Calculated properties

Q: What does r²SCAN+rVV10//rev-vdW-DF2 give for SiH4 coadsorbed with a pre-existing acetylacetonate adlayer (2.6 acac per nm²) on a Co/Si-terminated CoSi(100) slab (1.56 nm² cell, acac: acetylacetonate) (remark: the same calculation in rev-vdW-DF2 missed its lab check on clean surfaces; it may split as it lands; the slab's lower magnetic state isn't used; the clean surface's cell may differ in width)?
A: The ΔΔE_ads vs. clean surface (positive = weaker binding) is 0.42 eV.

Task: estimate the DFT-PBEsol result for the band of the umbrella of CH3 bonded to In (2 modes per cell) at the reacting site after the step O-H* + InMe3 → O-InMe2* + CH4 on hydroxylated monoclinic HfO2(-111), with 2.3 terminal OH and 2.3 bridging OH per nm² (1.3 nm² cell) (remark: such values missed their lab check in r2SCAN+rVV10; another conformer than in r2SCAN+rVV10; noisy force constants; the product may have lower forms).
Answer: intensity-weighted harmonic frequency ΣI_iω_i/ΣI_i 1135 1/cm

Q: What does r²SCAN with semicore states give for an O atom (bonded to 3 In and 1 Ga at 2.09 to 2.29 Å) in a-In-Ga-O (cation ratio In:Ga = 2:1) (melt-quench model no. 4, without defects) (remark: such values missed their lab check; a learned potential made the glass)?
A: The ¹⁷O quadrupolar coupling constant C_Q is 2.79 MHz.

Task: estimate the r²SCAN-D4//ωB97X-D3(BJ) result for the gas-phase dissociative ionization e⁻ + Ti(CH2tBu)Cl3 → Ti(CH2tBu)Cl2⁺ (rearranged) + Cl + 2 e⁻ (remark: not checked against measurements).
Answer: reaction threshold energy from thermochemistry at 0 K 11.20 eV

Q: What does RPBE//rev-vdW-DF2 give for cleavage of a bond to I in SiI3N(C(CH3)(NCH3))(CH3)* forming SiI2N(C(CH3)(NCH3))(CH3)* and I* on CoSi2(110) terminated by a mixed Co/Si layer (remark: the saddle has no imaginary mode on a rigid slab; DFT didn't follow the whole path)?
A: The apparent activation energy relative to the gas-phase reactant is 1.41 eV.

Q: What does ωB97M-V without VV10//ωB97X-D3(BJ) give for gaseous SbMe2(NEt2) (name: (diethylamido)dimethylantimony)?
A: The μ is 0.60 D.

Task: estimate the rev-vdW-DF2 result for Ru/Si-terminated CsCl-type RuSi(110) precovered with 10.3 F per nm², with HF adsorbed (0.97 nm² surface supercell) (remark: this method missed its lab check on clean surfaces; the surface itself rearranges; the layer rearranges into a lower form than its reference; the layer has a lower arrangement that the search missed; the search may have missed a lower arrangement of the layer; may include a further rebuilding of the surface; the layer is metastable).
Answer: ΔE_ads (negative for stable adsorption) -0.58 eV

Task: estimate the optB86b-vdW result for an antiparallel bilayer of WSi2N4 sliding from AbBcBbA BaAcAaB to AbBcBbA CbBaBbC stacking (atomic planes listed from the bottom, A/B/C for anions and a/b/c for cations) (remark: not checked against measurements).
Answer: peak interlayer shear stress (out of AbBcBbA BaAcAaB stacking) 1124 MPa

Task: estimate the DFT-r2SCAN result for V_{C}-Mg_{Si} in 4H-SiC (4H polytype, charge 0, Cs symmetry, local vibrational mode: the 2nd highest of 3, mostly of atoms other than the defect's Mg, in a phonon gap) (remark: its lab check passed, but had no case like this).
Answer: harmonic isotopic frequency shift on replacing ²⁴Mg with ²⁶Mg at the defect's Mg site -1.3 1/cm

Q: What does r²SCAN+rVV10 give for hexafluorobutadiene adsorbed on Si0.5Ge0.5(100), with OH on each dimer's Si and H on its Ge, on alternate sides of the row (0.82 intact molecules per nm²) (remark: one random arrangement of the alloy; at best metastable, as a reacted form is lower in r2SCAN+rVV10)?
A: The Bader net charge on the adsorbed molecule or its fragments is -0.03 e and the VL shift upon adsorption is 0.03 eV.

Task: estimate the result of a collision-limit estimate on r²SCAN-D4//PBE0-D3(BJ) with Lindemann falloff for the gas-phase reaction BH2N(C(CH3)(NCH3))(CH3) → BH2N(C(CH3)(N))(CH3) + CH3 (remark: not checked against measurements).
Answer: log10(k_max / s⁻¹) at 300 °C in 100 Pa N2, with k_max an upper bound on the rate constant -8.1

Q: What does r²SCAN on HSE06 geometries give for C on O's site next to Sn on Ga's site in β-Ga2O3 [C2/m] (charge 0, spin 1/2, on the Ga site with 6 O at a mean 2.00 Å and the O site with 3 Ga at a mean 1.87 Å, about Cs symmetry, nucleus: C with 2 Ga at 1.87 Å and 1 Sn at 2.01 Å, part of the defect and with the most spin) (remark: this charge is never the stable one)?
A: The Voronoi spin population of the atom is 0.821 electrons.

Q: What does DFT-r2SCAN give for an ordered alloy with Si substituting for 1 of 16 Cu atoms in Cu [#225] (Cu15Si, no net charge, symmetry Im-3m, stretched along [110], other stresses zero)?
A: The interatomic distance of the most elongated Cu-Si neighbor pair at 7.5% strain in tension is 2.728 Å and the interatomic distance of the most elongated Cu-Si neighbor pair at 10% strain in tension is 2.799 Å.

Task: estimate the ωB97X-D3(BJ) result for the gas-phase oxidative addition Ir(MeC(NMe)2)(CO)2 + N2H4 → Ir(MeC(NMe)2)(NH2)2(CO)2 (Me-amd: N,N'-dimethylacetamidinate).
Answer: interatomic distance across the former N–N bond in the product 2.86 Å, Mayer BO of the ruptured N-N bond at the product geometry 0.00, Ir-N distance of the shorter new bond in the product 2.05 Å, Mayer bond index of the shorter new Ir–N bond in the product 0.82, equilibrium Ir-N distance of the longer new bond in the product 2.06 Å and Mayer BO of the longer new Ir-N bond in the product 0.84

Task: estimate the harmonic transition-state theory on rev-vdW-DF2 result for the reaction H2* + Cl* → HCl* + H* on Al-terminated Al3Ti(110) precovered with 11.4 Cl per nm² (1.4 nm² cell) (remark: this method missed its lab check on clean surfaces' barriers; the surface itself rearranges; the layer rearranges into a lower form than its reference; an adsorbed state may be short-lived; the layer has a lower arrangement that the search missed; the barrier may be far too high, as the path may not begin at the reactant's lowest pose; the layer rearranges into a higher form than its reference, and a lower one may exist; may include a further rebuilding of the surface; a lower path, on which other bonds change too, may exist; a lower path may have been missed).
Answer: log10(k_rev/s⁻¹) at 300 °C, per site at unit coverages -8.6

Q: What does DFT-r2SCAN give for an O atom (neighbours Ga at 1.81 Å (which has 4 O), Ga at 1.95 Å (5 O), In at 2.22 Å (6 O); 2.66 Å from the defect) at an O vacancy (charge 0; the missing O was bonded to 1 In and 3 Ga; nearest metals Ga at 1.6 Å, Ga at 1.7 Å, Ga at 2.3 Å, In at 2.7 Å and Ga at 3.2 Å) in a-In-Ga-O (cation ratio In:Ga = 1:2) (remark: such values missed their lab check; a learned potential made the glass; the sign means little, as η is near 1)?
A: The ¹⁷O quadrupolar coupling constant C_Q is -4.15 MHz and the electric-field-gradient (EFG) asymmetry η is 0.88.